| Compound | Space group | Method | Remark | net spin moment [μ_B/atom] |
|---|---|---|---|---|
| ScRh3Ge2 | P63/mmc | r2SCAN | - | 0.00 |
| Na3AlP2 | Ibam | r2SCAN+rVV10 | - | 0.00 |
| ZrOsP | Pnma | OFR2 | - | 0.00 |
| PtIr7N16 | P1 | r2SCAN | - | 0.00 |
| TbPt7Ge2 | I4/mmm | r2SCAN | 4f moments left out | 0.00 |
| Nb6V3Ni3C2 | Imm2 | r2SCAN | - | 0.00 |
| Sc3MgCu4 | R-3m | r2SCAN | - | 0.00 |
| RbPt5Ge2 | P4/mmm | r2SCAN | the magnetic order is undecided | 0.07 |